First-principles data

When Sn₂GeSiO₈ (Imm2) is calculated with r2SCAN meta-GGA, the B0 is 225 GPa. We ran GGA-PBE on the (112̄0) face of In₂PSb (P3m1) (film 8.9 angstroms in thickness) and found that its EA is 3.96 eV.